[HSE06] BaSb2AlGaO7 in R3: ρ = 4.587 g/cm³, mean NN distance = 1.896 Å, a-axis lattice constant = 5.494 Å, lattice constant c = 24.50 Å, mean nearest-neighbour (NN) distance of aluminum for a coordination number of 4 = 1.756 Å, mean nearest-neighbour (NN) distance of gallium for a coordination number of 4 = 1.835 Å
[GGA-PBEsol] CoMn2S4 in C2/m (remark: not the ground state): ρ = 5.424 g/cm³, mean NN distance = 2.224 Å, a-axis lattice constant = 11.27 Å, lattice parameter b = 3.190 Å, lattice constant c = 5.586 Å, lattice angle β of the conventional cell = 115.1 degrees
[GGA-PBEsol] AgAuAl in Fmm2: ρ = 11.43 g/cm³, mean NN distance = 2.705 Å, mean nearest-neighbour (NN) distance of gold for a coordination number of 14 = 2.945 Å, mean nearest-neighbour (NN) distance of silver for a coordination number of 14 = 2.956 Å
[r²SCAN] Co4Al3SiGe4 in I-42m: ρ = 6.167 g/cm³, mean NN distance = 2.386 Å, a-axis lattice constant = 5.582 Å, lattice constant c = 10.98 Å, mean nearest-neighbour (NN) distance of silicon for a coordination number of 4 = 2.370 Å, mean nearest-neighbour (NN) distance of aluminum for a coordination number of 4 = 2.447 Å
[HSE06] Cs2PtI2Br2 in Pmm2: ρ = 4.309 g/cm³, mean NN distance = 2.876 Å, a-axis lattice constant = 5.104 Å, lattice parameter b = 8.133 Å, lattice constant c = 8.120 Å, mean nearest-neighbour distance of I = 2.598 Å
[GGA-PBEsol] Ru2Ni7PtPd2 in I4mm: ρ = 11.74 g/cm³, mean NN distance = 2.515 Å, a-axis lattice constant = 3.676 Å, lattice constant c = 21.36 Å, mean nearest-neighbour (NN) distance of platinum for a coordination number of 12 = 2.597 Å, mean nearest-neighbour (NN) distance of nickel for a coordination number of 12 = 2.558 Å
[r²SCAN] NbW3Co3NiGe4 in Pm: ρ = 12.08 g/cm³, mean NN distance = 2.410 Å, a-axis lattice constant = 6.198 Å, lattice parameter b = 3.645 Å, lattice constant c = 7.122 Å, lattice angle β of the conventional cell = 90.90 degrees
[r²SCAN] Nb6GaGe in Pm-3: ρ = 8.497 g/cm³, mean NN distance = 2.623 Å, a-axis lattice constant = 5.152 Å, mean nearest-neighbour (NN) distance of germanium for a coordination number of 12 = 2.872 Å, mean nearest-neighbour (NN) distance of gallium for a coordination number of 12 = 2.889 Å
[r²SCAN] Si7Ge in Cm: ρ = 2.740 g/cm³, mean NN distance = 2.355 Å, a-axis lattice constant = 14.37 Å, lattice parameter b = 3.847 Å, lattice constant c = 6.662 Å, lattice angle β of the conventional cell = 117.6 degrees
[HSE06] Rb3Li3ZnCd2S6 in F222: ρ = 3.536 g/cm³, mean NN distance = 2.673 Å, a-axis lattice constant = 5.852 Å, lattice parameter b = 13.87 Å, lattice constant c = 17.58 Å, mean nearest-neighbour (NN) distance of cadmium for a coordination number of 4 = 2.551 Å
[r²SCAN] NiPtAl in Pnma: ρ = 11.91 g/cm³, mean NN distance = 2.492 Å, a-axis lattice constant = 5.366 Å, lattice parameter b = 3.808 Å, lattice constant c = 7.663 Å, mean nearest-neighbour (NN) distance of platinum for a coordination number of 13 = 2.708 Å
[r²SCAN] BiMoN3 in C2/c: ρ = 6.772 g/cm³, mean NN distance = 1.908 Å, a-axis lattice constant = 11.17 Å, lattice parameter b = 10.38 Å, lattice constant c = 6.125 Å, lattice angle β of the conventional cell = 106.7 degrees